TiIrCo2 [P4/mmm] was studied in PBEsol, where its Debye temperature (elastic) equals 492.4 K.
orthorhombic Nb1 Si6 Ta2 [C222] was studied in PBEsol, where its Debye temperature (elastic) equals 583.8 K.
Within PBEsol, tetragonal Au2 Ca1 In1 [P4/mmm] is found to have a Debye temperature (elastic) of 179.5 K.
orthorhombic As1 In3 S2 [Immm] was studied in PBEsol, where its Debye temperature (elastic) equals 270.9 K.
BaSr2Bi2 [P-3m1] was studied in PBEsol, where its Debye temperature (elastic) equals 141.3 K.
rhombohedral Al1 In1 Mg1 O4 [R3m] was studied in PBEsol, where its Debye temperature (elastic) equals 553.6 K.
Within LDA, KSbS2 [P-3m1] is found to have a Debye temperature (elastic) of 293.3 K.
Within PBEsol, monoclinic C3 Ta2 Ti2 [C2/m] is found to have a Debye temperature (elastic) of 563.9 K.
Within r²SCAN, tetragonal Ir1 Ru1 W2 [P4/mmm] is found to have a Debye temperature (elastic) of 406.2 K.
Within PET-OMat-S (machine-learned potential), orthorhombic Sc4 Tb1 [Fmmm] is found to have a Debye temperature (elastic) of 247.1 K.
monoclinic As3 H4 Sb1 Sr4 [Cm] was studied in SevenNet-0+D3(BJ) (machine-learned potential) (remark: doubtful: it relaxed to a cell whose proportions differ from the given one's by over 8%), where its Debye temperature (elastic) equals 212.8 K.
Within HSE06, rhombohedral C2 Hf1 Nb1 [R3m] is found to have a Debye temperature (elastic) of 510.9 K.
Within GFN1-xTB (tight binding), orthorhombic Al5 As2 P3 [Imm2] is found to have a Debye temperature (elastic) of 409.3 K.
monoclinic Br2 Hg1 O2 Sn1 Sr1 [Cm] was studied in PBEsol, where its Debye temperature (elastic) equals 190.9 K.
monoclinic K1 S1 Tl1 [P21/m] was studied in LDA, where its Debye temperature (elastic) equals 156.4 K.
orthorhombic Cs1 I5 Rb4 [Immm] was studied in HSE12s, where its Debye temperature (elastic) equals 105.7 K.